{"compound": "ordered CGe0.25Si1.75", "space_group": "P3m1", "method": "GFN1-xTB (tight binding)", "mean atomic volume [Å^3/atom]": 15.5}
{"compound": "Fe3Se3S", "space_group": "R-3m", "method": "DFT-r2SCAN", "mean atomic volume [Å^3/atom]": 19.3}
{"compound": "Cd6SSeTe4", "space_group": "Cm", "method": "DD-RSH-CAM+SOC", "calculated minimum vertical band gap [eV]": 1.660}
{"compound": "Zn4SeTe2S", "space_group": "Cm", "system": "+1.6% strain along [001], no Poisson relaxation", "method": "Stillinger-Weber (force field)", "energy relative to the unstrained structure [meV atom⁻¹]": 2.324, "uniaxial stress (tension positive) [GPa]": 1.833}